| Formula | Case | Theory | Remark | Result |
|---|---|---|---|---|
| an O vacancy with added N near the interface of amorphous HfO2 on amorphous SiO2 (model 2) | 0.3 Å into the amorphous HfO2 from interface 1 | TASK | one site in one model; a metastable level in HSE06; the passivant doesn't stay bonded at the defect; a nearby site is lower; a lower state of another sort isn't counted; includes a wider rearrangement of the stack; its depth differs with its charge; the same calculation in HSE06 missed its lab check | Fermi level above the amorphous HfO₂ VBM at which charge states +4 and +3 have equal formation energy 1.55 eV |
| O-vacancy defect near the interface of an amorphous HfO₂ film on amorphous Al₂O₃ | layer: amorphous HfO₂, distance from interface 1: 4.1 Å, bonded atoms: 3 Hf | TASK | one site in one model; not converged with the cell's size; a lower structure may be missing; the same calculation in HSE06 missed its lab check | Fermi level above the amorphous HfO₂ VBM at which charge states +2 and +1 have equal formation energy 2.76 eV |